At the derived from AMSET without the carriers' screening of phonons (r2SCAN's bands fitted to HSE06's, with spin-orbit coupling), and from the phonons' Boltzmann equation (r2SCAN+rVV10) level, HgZnSeS (R3m) shows a dimensionless figure of merit at room temperature, optimised over hole concentration, using the computed phonon thermal conductivity of 0.10.

According to DFT-r2SCAN, the Ta-Nb-W-Mo compound TaNbWMo (#216) has a mass density of 13.74 g/cm³, a formation energy with respect to competing phases of 19 meV/atom, a cohesive energy per atom of 7.11 eV per atom and a density of states at the Fermi level of 0.59 per eV per atom. In experiments on TaNbWMo (bcc, Im-3m), the density is 13.7 g/cm³.

According to DFT-r2SCAN, Y2W3O12 (C2/c) has a magnetization M of 0.00 μB/atom.

According to DFT-HSE06, Cs4B6Sb11 (#146) has an E_form of -0.22 eV per atom.